Computed values

At the PBE0-D3(BJ)//ωB97X-D3(BJ) level, gaseous Zr(MeCp)2 (name: bis(methylcyclopentadienyl)zirconium) (remark: not checked against measurements) shows a vertical ionisation energy (VIE) of 5.16 eV, an adiabatic ionization potential of 5.03 eV, an E(neutral) − E(anion) with both at the neutral equilibrium geometry of 0.34 eV, an adiabatic electron affinity EA_ad of 0.42 eV and a vertical photodetachment energy of the anion of 0.37 eV. According to rev-vdW-DF2 with HSE06 band edges, the H interstitial (H_{i}) in wurtzite indium nitride [#186] (chemical potentials referenced to the elemental phases) (remark: an unsure finite-size correction; not checked against measurements) has a ΔHf (EF = E_VBM + Eg/2) of -0.41 eV and a favored charge state for the Fermi level at the gap center of 1 e. At the ωB97M-V/C-PCM//B3LYP-D4 level, the aqueous reaction H14F2Si10 (SMILES F[Si]1(F)[SiH]2[SiH2][SiH]3[SiH2][SiH]([SiH2]2)[SiH2][SiH]1[SiH2]3) + H2O → H16F2OSi10 (SMILES O[Si](F)(F)[SiH]1[SiH2][SiH]2[SiH2][SiH2][SiH2][SiH]([SiH2]2)[SiH2]1) (undissociated molecules at 1 mol/L in pure water, no explicit solvent) (remark: checked against only a few measurements) shows a reaction free energy at 25 °C of -85.5 kJ/mol. According to r²SCAN ΔSCF on r²SCAN+rVV10 geometries, an Al atom (bonded to 3 Cl, and to 2 Ru and Al of the surface) of intact adsorbed AlCl3 on clean (110)-oriented RuAl surface (adsorption density 1.00 nm⁻²) (remark: its lab check passed, but had no case like this; at best metastable, as a reacted form is lower) has an Al 2p3/2 BE shift from the substrate signal of 2.31 eV, an initial-state Al 2p3/2 chemical shift referenced to the substrate signal of 1.88 eV and a final-state component of the Al 2p3/2 CLS (referenced to the substrate line) of 0.43 eV.